At the ωB97X-D3(BJ) level, gaseous SnMeI⁺ (doublet, cation of: iodo(methyl)tin) shows a zero-point energy of 0.982 eV, a lowest harmonic wavenumber of 97 cm-1 and a highest harmonic wavenumber of 3223 cm-1.

At the ωB97X-D3(BJ) level, gaseous AlCl2(NiPr2)⁺ (doublet, cation of: dichloro(diisopropylamido)aluminium) shows a zero-point energy of 5.408 eV.

At the ωB97X-D3(BJ) level, gaseous GeCl3(dmae)⁺ (doublet, rearranged, cation of: trichloro(2-dimethylaminoethoxy)germane) shows a zero-point energy of 4.053 eV.

According to ωB97X-D3(BJ), gaseous MoCp2Br2⁻ (doublet, in loosely held pieces, anion of: dibromobis(cyclopentadienyl)molybdenum) has a zero-point energy of 4.694 eV.

At the ωB97X-D3(BJ) level, gaseous YH2⁻ (singlet, anion of: yttrium dihydride) shows a zero-point energy of 0.180 eV.

At the ωB97X-D3(BJ) level, gaseous ZrCl(NMe2)⁻ (doublet, anion of: chloro(dimethylamido)zirconium) shows a zero-point energy of 2.218 eV.

At the ωB97X-D3(BJ) level, gaseous Rh(allyl)(CO)3⁻ (doublet, rearranged, anion of: (allyl)tricarbonylrhodium) shows a zero-point energy of 2.492 eV.

At the ωB97X-D3(BJ) level, gaseous ZnMe (name: methylzinc) shows a zero-point energy of 0.936 eV, a lowest harmonic wavenumber of 457 cm-1 and a highest harmonic wavenumber of 3155 cm-1.

At the ωB97X-D3(BJ) level, gaseous GeFBr2⁺ (singlet, cation of: dibromofluorogermyl radical) shows a zero-point energy of 0.125 eV.

At the ωB97X-D3(BJ) level, gaseous CS (name: carbon monosulfide) shows a zero-point energy of 0.085 eV and a harmonic wavenumber of 1368 cm-1.

According to ωB97X-D3(BJ), gaseous PCl3⁻ (doublet, anion of: phosphorus trichloride) has a zero-point energy of 0.082 eV.

According to ωB97X-D3(BJ), gaseous SiCl3(OSiMe3)⁻ (doublet, anion of: trichloro(trimethylsiloxy)silane) has a zero-point energy of 3.285 eV.

At the ωB97X-D3(BJ) level, gaseous SiH2(NsBu2)⁺ (singlet, cation of: (di-sec-butylamido)dihydridosilicon) shows a zero-point energy of 7.415 eV.

According to ωB97X-D3(BJ), gaseous ScF3 (name: scandium trifluoride) has a zero-point energy of 0.154 eV.

According to ωB97X-D3(BJ), gaseous MoSCl⁻ (quintet, anion of: chlorosulfidomolybdenum) has a zero-point energy of 0.055 eV.

At the ωB97X-D3(BJ) level, gaseous MoOCl2 (name: dichlorooxomolybdenum) shows a zero-point energy of 0.147 eV.

According to ωB97X-D3(BJ), gaseous SO2 (name: sulfur dioxide) has a zero-point energy of 0.200 eV.

At the ωB97X-D3(BJ) level, gaseous SeF4 (name: selenium tetrafluoride) shows a zero-point energy of 0.267 eV, a lowest harmonic wavenumber of 170 cm-1 and a highest harmonic wavenumber of 768 cm-1.

According to ωB97X-D3(BJ), gaseous SiMe2Br (name: bromodimethylsilicon) has a zero-point energy of 2.043 eV.

According to ωB97X-D3(BJ), gaseous FeBr(CO)⁻ (triplet, anion of: bromo(carbonyl)iron) has a zero-point energy of 0.237 eV, a lowest harmonic wavenumber of 75 cm-1 and a highest harmonic wavenumber of 1913 cm-1.

According to ωB97X-D3(BJ), gaseous CHF2O⁺ (singlet, rearranged, cation of: difluoromethoxy radical) has a zero-point energy of 0.735 eV, a lowest harmonic wavenumber of 562 cm-1 and a highest harmonic wavenumber of 3628 cm-1.

According to ωB97X-D3(BJ), gaseous HfF4(OH2)⁻ (doublet, in loosely held pieces, anion of: aquatetrafluorohafnium) has a zero-point energy of 0.854 eV, a lowest harmonic wavenumber of 26 cm-1 and a highest harmonic wavenumber of 3815 cm-1.

At the ωB97X-D3(BJ) level, gaseous InClI2⁺ (doublet, cation of: chlorodiiodoindium) shows a zero-point energy of 0.066 eV.

According to ωB97X-D3(BJ), gaseous SnF(NH2)3⁻ (doublet, anion of: triamidofluorotin) has a zero-point energy of 2.079 eV.

At the ωB97X-D3(BJ) level, gaseous Zr(NMe2)(OH)2 (name: (dimethylamido)dihydroxozirconium) shows a zero-point energy of 2.906 eV.

According to ωB97X-D3(BJ), gaseous NbI3⁺ (doublet, cation of: niobium triiodide) has a zero-point energy of 0.062 eV.

According to ωB97X-D3(BJ), gaseous AlCl3(AsH3)⁻ (doublet, anion of: (arsine)trichloroaluminium) has a zero-point energy of 0.677 eV, a lowest harmonic wavenumber of 63 cm-1 and a highest harmonic wavenumber of 2269 cm-1.

According to ωB97X-D3(BJ), gaseous ClF2⁺ (singlet, cation of: chlorine difluoride) has a zero-point energy of 0.137 eV.

According to ωB97X-D3(BJ), gaseous IrF2Cl2⁻ (triplet, anion of: dichlorodifluoroiridium) has a zero-point energy of 0.178 eV, a lowest harmonic wavenumber of 106 cm-1 and a highest harmonic wavenumber of 646 cm-1.

At the ωB97X-D3(BJ) level, gaseous BCl(NEtMe)⁺ (singlet, cation of: chloro(ethylmethylamido)boron) shows a zero-point energy of 3.188 eV.

According to ωB97X-D3(BJ), gaseous SnH2Me (name: dihydrido(methyl)tin) has a zero-point energy of 1.317 eV, a lowest harmonic wavenumber of 112 cm-1 and a highest harmonic wavenumber of 3181 cm-1.

At the ωB97X-D3(BJ) level, gaseous InCl(PH3)⁺ (doublet, cation of: chloro(phosphine)indium) shows a zero-point energy of 0.761 eV, a lowest harmonic wavenumber of 62 cm-1 and a highest harmonic wavenumber of 2557 cm-1.